Calculated properties

* Ru(dmbd)(CO)3 adsorbed on Ru(0001) precovered with 7.5 NH per nm², 1.59 nm² cell, dmbd: 2,3-dimethylbutadiene: rev-vdW-DF2 shortest bond between an Ru atom of the adsorbate and an Ru atom of the surface 2.63 angstrom, shortest adsorbate-to-substrate C–Ru bond distance 2.06 angstrom, shortest adsorbate-to-substrate O–Ru bond distance 2.29 angstrom, maximum Ru–C bond distance in the adsorbate 2.24 angstrom, d_max(C-C) within the adsorbate 1.51 angstrom, intramolecular Ru–O bond length of the adsorbed species 2.29 angstrom